Calculated properties

According to MACE-MPA-0 (machine-learned potential), a neutral Sc vacancy defect in intermetallic ScCu5 (F-43m, cubic) (48-atom cell, Cu-rich) has a formation energy of 1.9 eV.
At the DFT (r2SCAN) level, a neutral Si-on-Cu antisite defect in scandium copper silicide (ScCu2Si) (Cmcm, orthorhombic) (32-atom cell, from the pure elements) shows a formation energy of -0.1 eV.
According to HSE06+D3(BJ), a neutral In vacancy (site 4 of 7) in In7GaSe6S2 (P1) (32-atom cell, from the pure elements) (remark: doubtful: it includes the strain energy of another functional's geometry) has a formation energy of 3.0 eV.
According to DFT (r2SCAN), a neutral Rb vacancy defect in rubidium magnesium cadmium fluoride (Rb2MgCdF6) (P4/mmm, tetragonal) (40-atom cell, from the pure elements) has a formation energy of 6.8 eV.
At the DFT (r2SCAN) level, a neutral Cu vacancy defect in intermetallic Ti2MoCu (Fm-3m, cubic) (32-atom cell, from the pure elements) shows a formation energy of 2.1 eV.
At the vdW-DF2 level, a neutral Cl vacancy defect in Rb2GeClBr3 (Immm, orthorhombic) (35-atom cell, from the pure elements) (remark: doubtful: it includes the strain energy of another functional's geometry) shows a formation energy of 2.9 eV.
At the PBEsol+D3 level, a neutral Bi vacancy defect in strontium aluminum bismuth oxide (Sr2AlBiO6) (P21/c, monoclinic) (40-atom cell, from the pure elements) (remark: doubtful: it includes the strain energy of another functional's geometry) shows a formation energy of 8.7 eV.
At the hybrid DFT (HSE06) level, a neutral Si-on-Ge antisite (site 6 of 8) in SnSiGe2 (P1) (32-atom cell, from the pure elements) (remark: doubtful: it includes the strain energy of another functional's geometry) shows a formation energy of 0.1 eV.
According to DFT (PBEsol), a neutral F vacancy defect (site 2 of 3) in silver copper fluoride (AgCu4F8) (C2/m, monoclinic) (26-atom cell, from the pure elements) has a formation energy of 3.0 eV.
At the r2SCAN+D3(BJ) level, a neutral P vacancy defect (site 3 of 4) in AlGaB2P4 (Cm, monoclinic) (32-atom cell, from the pure elements) shows a formation energy of 4.4 eV.
According to DFT (PBEsol), a neutral P-on-Sb antisite (next to 4 Ga) in Ga5AlP2Sb4 (P1) (24-atom cell, from the pure elements) has a formation energy of -0.3 eV.
According to DFT (PBEsol), a neutral Ge vacancy (site 1 of 4) in ScMn6GaGe5 (P-6m2) (39-atom cell, from the pure elements) has a formation energy of 3.4 eV.
According to DFT (PBEsol), a neutral Na-on-In antisite defect in sodium bismuth indium selenide (Na2BiInSe4) (P2/m, monoclinic) (32-atom cell, from the pure elements) has a formation energy of 1.0 eV.
According to DFT (PBEsol), a neutral Si vacancy defect in Ti4SiC2As (P-6m2, hexagonal) (32-atom cell, from the pure elements) has a formation energy of 2.5 eV.
According to optB88-vdW, a neutral P-on-Sb antisite defect in ordered InP0.75Sb0.25 (R3m, rhombohedral) (32-atom cell, from the pure elements) (remark: doubtful: it includes the strain energy of another functional's geometry) has a formation energy of -0.7 eV.
At the DFT (r2SCAN) level, a neutral Sc vacancy defect (12-fold site) in scandium palladium germanide (Sc2Pd2Ge3) (P21/m, monoclinic) (28-atom cell, from the pure elements) shows a formation energy of 3.1 eV.
At the DFT (PBEsol) level, a neutral Zn-on-Mg antisite defect (site 3 of 3) in magnesium cadmium zinc sulfide (Mg3CdZn2S6) (Cm, monoclinic) (36-atom cell, from the pure elements) shows a formation energy of 1.2 eV.
At the DFT-LDA level, a neutral Ga vacancy defect (next to 7 Ga, 6 Ni and 1 Sc) in intermetallic ScNi5Ga7 (C2, monoclinic) (26-atom cell, from the pure elements) (remark: doubtful: it includes the strain energy of another functional's geometry) shows a formation energy of 1.3 eV.
According to N12, a neutral Cu-on-Al antisite defect in Al2CuO4 spinel (28-atom cell, from the pure elements) (remark: doubtful: it includes the strain energy of another functional's geometry) has a formation energy of 6.6 eV.
According to SOGGA, a neutral Te vacancy defect (next to 3 Cd and 3 Pb) in CdPb2SeTe2 (P3m1, trigonal) (24-atom cell, from the pure elements) has a formation energy of 1.8 eV.
According to MACE-MPA-0 (machine-learned potential), a neutral C interstitial in CoNi7 (P-6m2) (24-atom cell, Ni-rich) has a formation energy of 0.7 eV.
According to r2SCAN+SOC, a neutral Ta vacancy defect (next to 2 C and 1 N) in Ta4CN (C2/m, monoclinic) (36-atom cell, from the pure elements) (remark: doubtful: it includes the strain energy of another functional's geometry) has a formation energy of 3.6 eV.
At the DFT (PBEsol) level, a neutral Al-on-Ru antisite in Mo5RuAl2 (P-4m2) (32-atom cell, from the pure elements) shows a formation energy of 0.7 eV.
According to hybrid DFT (HSE06), a neutral Ir vacancy defect in lanthanum iridium palladium telluride (La4IrPdTe2) (P2/m, monoclinic) (32-atom cell, from the pure elements) (remark: doubtful: it includes the strain energy of another functional's geometry) has a formation energy of 1.8 eV.
At the MACE-MPA-0 (machine-learned potential) level, a neutral Ag-on-Sb antisite defect (site 1 of 2) in AgSbTe2 (P-3m1, trigonal) (36-atom cell, from the pure elements) shows a formation energy of -0.4 eV.
According to SevenNet-0 (machine-learned potential), a neutral Mg vacancy defect (site 2 of 2) in magnesium cadmium zinc selenide (Mg2CdZn2Se5) (P1, triclinic) (30-atom cell, from the pure elements) has a formation energy of 4.4 eV.
According to DFT (PBEsol), a neutral Cu vacancy in CoCu2Al4 (R-3m) (28-atom cell, from the pure elements) has a formation energy of 1.0 eV.
According to DFT (PBEsol), neutral interstitial H in lithium arsenide (LiAs) (P21/c, monoclinic) (32-atom cell, Li-rich) has a formation energy of 1.0 eV.
According to r2SCAN+rVV10, a neutral P-on-Ni antisite defect in niobium nickel phosphide (Nb4NiP) (P4/mcc, tetragonal) (24-atom cell, from the pure elements) has a formation energy of -2.4 eV.
According to PET-OMat-S (machine-learned potential), a neutral Ag vacancy defect in intermetallic Ti4AgIn3 (I4/mmm, tetragonal) (32-atom cell, from the pure elements) has a formation energy of 1.6 eV.
At the SCAN+rVV10 level, a neutral Sb-on-P antisite defect (site 3 of 4) in Ga7P4Sb3 (Cm, monoclinic) (42-atom cell, from the pure elements) (remark: doubtful: it includes the strain energy of another functional's geometry) shows a formation energy of 0.4 eV.
According to DFT (r2SCAN), a neutral Sc vacancy defect (site 2 of 2) in yttrium scandium nitride (YSc7N8) (Fm-3m, cubic) (32-atom cell, from the pure elements) has a formation energy of 10.7 eV.